DFT results

CH3OH* dissociation to CH3O* + H* on CO/Rh(111) with 6.0 CO species/nm², simulation cell of 1.01 nm² in the surface plane
functional: rev-vdW-DF2
remark: not checked against measurements
ΔrE for separately adsorbed species: 0.02 eV

MoO2Br2* + SiI3* → MoO2Br* + SiBrI3* on tetragonal MoSi2(112) (Si termination)
functional: RPBE//rev-vdW-DF2
remark: this method puts whole depositions too far uphill; the surface itself rearranges
ΔrE for separately adsorbed species: 0.23 eV